When PbNa2F6 [P-31m] is calculated with r2SCAN meta-GGA, the Vzz(F) is 13.9 ×10²¹ V/m² and the asymmetry parameter of the electric field gradient at F is 0.13.
When AuTeCl [P21/c] is calculated with r2SCAN+rVV10, the Vzz(Te) is -31.7 ×10²¹ V/m², the asymmetry parameter of the electric field gradient at Te is 0.41, the Vzz(Cl) is 18.2 ×10²¹ V/m², the asymmetry parameter of the electric field gradient at Cl is 0.10, the Cl quadrupolar coupling magnitude is 35.9 MHz and the Cl NQR frequency ν_NQR (highest line) is 18.0 MHz.
We ran r2SCAN meta-GGA on Sr2In3Sn3 [Pmmm] and found that its Vzz(Sr) is 0.97 ×10²¹ V/m², its asymmetry parameter of the electric field gradient at Sr is 0.38, its Sr quadrupolar coupling magnitude is 7.18 MHz and its Sr NQR frequency ν_NQR (highest line) is 1.18 MHz.
We ran r2SCAN+rVV10 on CsTl2SF [P21/m] and found that its Vzz(Cs) is -2.69 ×10²¹ V/m², its asymmetry parameter of the electric field gradient at Cs is 0.12, its Cs quadrupolar coupling magnitude is 0.223 MHz, its Cs NQR frequency ν_NQR (highest line) is 0.048 MHz, its Vzz(S) is -2.94 ×10²¹ V/m² and its asymmetry parameter of the electric field gradient at S is 0.60.
We ran r2SCAN+rVV10 on SnScKBr6 [P-31c] and found that its Vzz(K) is 0.009 ×10²¹ V/m², its asymmetry parameter of the electric field gradient at K is 0.00, its K quadrupolar coupling magnitude is 0.013 MHz, its K NQR frequency ν_NQR (highest line) is 0.007 MHz, its Vzz(Sc) is -0.159 ×10²¹ V/m² and its asymmetry parameter of the electric field gradient at Sc is 0.00.
We ran r2SCAN meta-GGA on ZnNbF6 [P-1] and found that its Vzz(Zn) is 2.20 ×10²¹ V/m², its asymmetry parameter of the electric field gradient at Zn is 0.60, its Zn quadrupolar coupling magnitude is 6.48 MHz, its Zn NQR frequency ν_NQR (highest line) is 1.83 MHz, its Vzz(Nb) is 11.8 ×10²¹ V/m² and its asymmetry parameter of the electric field gradient at Nb is 0.87.
We ran r2SCAN meta-GGA on Sc2V4Al3C3 [C2/c] and found that its Vzz(Sc) is 1.66 ×10²¹ V/m², its asymmetry parameter of the electric field gradient at Sc is 0.63, its Sc quadrupolar coupling magnitude is 8.81 MHz and its Sc NQR frequency ν_NQR (highest line) is 1.81 MHz.
When AlCo6La12 [Im-3] is calculated with r2SCAN meta-GGA, the Vzz(La) is 7.18 ×10²¹ V/m², the asymmetry parameter of the electric field gradient at La is 0.92, the La quadrupolar coupling magnitude is 35.8 MHz, the La NQR frequency ν_NQR (highest line) is 6.97 MHz, the Vzz(Co) is -3.26 ×10²¹ V/m² and the asymmetry parameter of the electric field gradient at Co is 0.02.
When GaCr4Mo [F-43m] is calculated with r2SCAN meta-GGA, the Vzz(Mo) is 0.00 ×10²¹ V/m², the Vzz(Cr) is -4.91 ×10²¹ V/m², the asymmetry parameter of the electric field gradient at Cr is 0.00, the Cr quadrupolar coupling magnitude is 17.8 MHz, the Cr NQR frequency ν_NQR (highest line) is 8.91 MHz and the Vzz(Ga) is 0.00 ×10²¹ V/m².
When Sc6RuP2 [P-62m] is calculated with r2SCAN meta-GGA, the Vzz(Ru) is 9.03 ×10²¹ V/m², the asymmetry parameter of the electric field gradient at Ru is 0.00, the Ru quadrupolar coupling magnitude is 100 MHz, the Ru NQR frequency ν_NQR (highest line) is 30.1 MHz, the Vzz(P) is 0.25 ×10²¹ V/m² and the asymmetry parameter of the electric field gradient at P is 0.00.
We ran r2SCAN meta-GGA on Al3Cu [Pnma] and found that its Vzz(Cu) is 0.58 ×10²¹ V/m², its asymmetry parameter of the electric field gradient at Cu is 0.78, its Cu quadrupolar coupling magnitude is 3.09 MHz and its Cu NQR frequency ν_NQR (highest line) is 1.70 MHz.
We ran r2SCAN meta-GGA on V3TiN4 [Pm-3m] and found that its Vzz(Ti) is -0.20 ×10²¹ V/m², its asymmetry parameter of the electric field gradient at Ti is 0.00, its Ti quadrupolar coupling magnitude is 1.18 MHz, its Ti NQR frequency ν_NQR (highest line) is 0.252 MHz, its Vzz(V) is -1.36 ×10²¹ V/m² and its asymmetry parameter of the electric field gradient at V is 0.96.